Calculations on a (100)-oriented surface of BaRhPtIn2 [P4/nmm] (4.6 Å thick film) with r²SCAN+SOC yield a DOS near EF (about ±0.2 eV) of 0.519 states/eV per atom.
With GGA-PBEsol, we obtain for a (11-20)-oriented surface of Co3PdNi2 [P3m1] (3.8 Å thick film) a DOS near EF (about ±0.2 eV) of 1.373 states/eV per atom, a spin polarization around the Fermi energy of -71.70 % and a largest atomic spin magnetic moment of 2.018 Bohr magnetons.
With r2SCAN meta-GGA, we obtain for a (11-20) film of CuO2Br (about 9 Å thick (on the ordered crystal's own axes), with Ag for the outermost Cu) a DOS near EF (about ±0.2 eV) of 0.661 states/eV per atom.
Calculations on a (010)-oriented surface of Y2Ni2Sn [Immm] (5.6 Å thick film) with DFT-LDA yield a DOS near EF (about ±0.2 eV) of 0.773 states/eV per atom.
With r²SCAN+rVV10, we obtain for the (010) surface of NbFeGe [Pnma] (9.5 Å film) a DOS near EF (about ±0.2 eV) of 0.611 states/eV per atom, a spin polarization around the Fermi energy of -29.83 % and a largest atomic spin magnetic moment of 3.016 Bohr magnetons.
Calculations on a 2D sheet of Ge3Te4 [R-3m] (number of layers: 1) with DFT-LDA (remark: doubtful) yield a DOS near EF (about ±0.2 eV) of 0.613 states/eV per atom.
With GGA-PBEsol, we obtain for GaAlNAs [Pmn2_1] a DOS near EF (about ±0.2 eV) of 0.078 states/eV per atom, a polycrystalline shear modulus in the Voigt-Reuss-Hill approximation of 59.39 GPa, a Young's modulus (Voigt–Reuss–Hill average) of 150.7 GPa, a Poisson's ratio (Voigt–Reuss–Hill average) of 0.269, a calculated Vickers hardness (empirical relation) of 8.968 GPa and a polycrystalline longitudinal elastic wave velocity vl of 6.141 km s⁻¹.
With HSE06 hybrid DFT, we obtain for a film, in (010) orientation, of Nb3Pd (~9 Å thick ({110} of the parent cubic lattice), outermost Nb replaced by Zr) a DOS near EF (about ±0.2 eV) of 0.942 states/eV per atom.
With GGA-PBEsol, we obtain for a (010)-oriented surface of TaVWSi6 [Fmm2] (11.9 Å thick film) a DOS near EF (about ±0.2 eV) of 0.534 states/eV per atom.
Calculations on a (110)-oriented surface of Mo4Cr5 [I4/mmm] (18.9 Å thick film) with HSE06 hybrid DFT yield a DOS near EF (about ±0.2 eV) of 0.524 states/eV per atom.
Calculations on Ta2S [P4/nmm] with DFT-LDA yield a DOS near EF (about ±0.2 eV) of 0.565 states/eV per atom.
Calculations on a (10-10)-oriented surface of Sc3AsS2 [P-3m1] (12.9 Å thick film) with r²SCAN+SOC yield a DOS near EF (about ±0.2 eV) of 0.446 states/eV per atom.